Computed values

According to r2SCAN, La2Cr2O3Te2 [I4/mmm] (remark: not the ground state) has a lowest optical phonon at the zone centre (negative if imaginary) of 66.30 cm⁻¹.
According to PET-OMAD-S (machine-learned potential), VTaC2 [P4mm] has a lowest optical phonon at the zone centre (negative if imaginary) of 73.05 cm⁻¹.
According to r2SCAN+rVV10, SnGe3Se3Te [Pm] (-1.6% equibiaxial strain in (001)) has a lowest optical phonon at the zone centre (negative if imaginary) of 32.96 cm⁻¹.
According to PET-OMat-S (machine-learned potential), Cu2MgSiS4 [Pc] has a lowest optical phonon at the zone centre (negative if imaginary) of 60.40 cm⁻¹.
According to PET-MAD-S 1.6 (machine-learned potential), V2PdN [P63/mmc] has a lowest optical phonon at the zone centre (negative if imaginary) of 60.58 cm⁻¹.
At the rVV10 level, Nb2CP2 [C2/m] shows a lowest optical phonon at the zone centre (negative if imaginary) of 129.2 cm⁻¹.
According to HSE12s, Ga2Al3P2Sb3 [R3m] (1.5 GPa) has a lowest optical phonon at the zone centre (negative if imaginary) of 39.34 cm⁻¹.
According to r2SCAN, CaMnF6 [R-3] ([0001] axis strained uniaxially by -1.5%) has a lowest optical phonon at the zone centre (negative if imaginary) of 104.9 cm⁻¹.
According to r2SCAN, CoAg5 [Cmmm] (constrained to the PtAg5 lattice) has a lowest optical phonon at the zone centre (negative if imaginary) of 88.53 cm⁻¹.
At the PBEsol level, MgCd3S4 [P3m1] shows a lowest optical phonon at the zone centre (negative if imaginary) of 34.87 cm⁻¹, a mean lattice thermal conductivity at 300 K of 9.841 W/(m K), a lattice thermal conductivity across the c axis at 300 K of 11.15 W/(m K) and a mean lattice thermal conductivity at 300 K with a single isotope of each element of 10.21 W/(m K).
According to HSE06, Ti2NbSi2 [P4/mbm] has a lowest optical phonon at the zone centre (negative if imaginary) of 123.2 cm⁻¹.
At the PBEsol level, MgTaPt2 [P4/mmm] shows a lowest optical phonon at the zone centre (negative if imaginary) of 90.53 cm⁻¹, a resistivity from phonons at 300 K (in the basal plane) of 10.05 μΩ cm, a resistivity from phonons at 300 K (along c) of 7.339 μΩ cm, an electron-phonon coupling constant λ of 0.247 and an electrons' mean free path at 300 K of 17.15 nm.
At the rVV10 level, Tl2Ga2S3Se [Cm] shows a lowest optical phonon at the zone centre (negative if imaginary) of 31.82 cm⁻¹.
At the HSE12s level, Nb4AsP3 [C2] shows a lowest optical phonon at the zone centre (negative if imaginary) of 155.2 cm⁻¹.
According to r2SCAN, SrAl2O4 [Fd-3m] has a lowest optical phonon at the zone centre (negative if imaginary) of 140.8 cm⁻¹, a mean electronic relative permittivity of 3.275, a long-wavelength refractive index (mean over directions) of 1.810 and a birefringence (extraordinary less ordinary index) of 0.000. Experimentally, SrAl2O4 (P21) has a refractive index of 1.663 (at 589 nm, greatest principal value).
At the LDA level, Ni2CuSn [I4/mmm] shows a lowest optical phonon at the zone centre (negative if imaginary) of 149.4 cm⁻¹.
At the HSE06 level, BaCu2 [P6/mmm] shows a lowest optical phonon at the zone centre (negative if imaginary) of 97.09 cm⁻¹.
According to r2SCAN, Cu2ZnSiS2Se2 [Fmm2] has a lowest optical phonon at the zone centre (negative if imaginary) of 72.19 cm⁻¹, a mean lattice thermal conductivity at 300 K of 6.169 W/(m K) and a mean lattice thermal conductivity at 300 K with a single isotope of each element of 6.255 W/(m K).
At the PBEsol level, ScPb2TaO6 [Amm2] shows a lowest optical phonon at the zone centre (negative if imaginary) of 44.56 cm⁻¹, a mean electronic relative permittivity of 6.251 and a long-wavelength refractive index (mean over directions) of 2.500. When ScPb2TaO6 (perovskite) is measured, the refractive index is 2.443 (single crystal, at 700 nm, prism critical angle).
At the HISS level, LaPtIn3 [I4mm] shows a lowest optical phonon at the zone centre (negative if imaginary) of 40.68 cm⁻¹.
At the LDA level, HfRuSn [F-43m] shows a lowest optical phonon at the zone centre (negative if imaginary) of 150.0 cm⁻¹.
At the PBEsol level, InAl2NP2 [P3m1] (16 GPa) shows a lowest optical phonon at the zone centre (negative if imaginary) of 34.35 cm⁻¹, a mean lattice thermal conductivity at 300 K of 17.21 W/(m K), a lattice thermal conductivity across the c axis at 300 K of 20.63 W/(m K), a lattice thermal conductivity along the c axis at 300 K of 10.38 W/(m K) and a mean lattice thermal conductivity at 300 K with a single isotope of each element of 17.23 W/(m K).
At the PBEsol level, K2SrSnTe4 [I-42m] (+1.5% strain along [100], no Poisson relaxation) shows a lowest optical phonon at the zone centre (negative if imaginary) of 46.77 cm⁻¹.
According to PET-MAD-S 1.6+D3(BJ) (machine-learned potential), Si3H12GaN [R3m] has a lowest optical phonon at the zone centre (negative if imaginary) of -163.2 cm⁻¹.
According to r2SCAN, CuHg2GaSe4 [I-4] (+2.25% shear strain between [110] and [001]) has a lowest optical phonon at the zone centre (negative if imaginary) of 28.66 cm⁻¹.
At the PBEsol level, BaNi2Ti2O7 [I4/mmm] (remark: not the ground state) shows a lowest optical phonon at the zone centre (negative if imaginary) of -208.1 cm⁻¹.
At the PET-OMat-S (machine-learned potential) level, beta1-Cu3Al ([111] axis strained uniaxially by -0.75%) shows a lowest optical phonon at the zone centre (negative if imaginary) of 154.8 cm⁻¹.
According to r2SCAN, L12 FePd3 (+3% equibiaxial strain in (110)) has a lowest optical phonon at the zone centre (negative if imaginary) of 105.4 cm⁻¹.
According to PBEsol, Sr2Ga2Al2TeS7 [Cm] ([100] axis strained uniaxially by +2.4%) has a lowest optical phonon at the zone centre (negative if imaginary) of 47.50 cm⁻¹, a mean electronic relative permittivity of 5.453 and a long-wavelength refractive index (mean over directions) of 2.335.
According to PET-OMat-S (machine-learned potential), MgPd3Pt2 [P-3m1] (constrained to the MgPd3Ag2 lattice) has a lowest optical phonon at the zone centre (negative if imaginary) of 60.43 cm⁻¹.
At the HSE12 level, ScTiAuGa [P4mm] shows a lowest optical phonon at the zone centre (negative if imaginary) of 91.77 cm⁻¹.
According to optB88-vdW, ScZrN2 [P4/mmm] has a lowest optical phonon at the zone centre (negative if imaginary) of 240.2 cm⁻¹.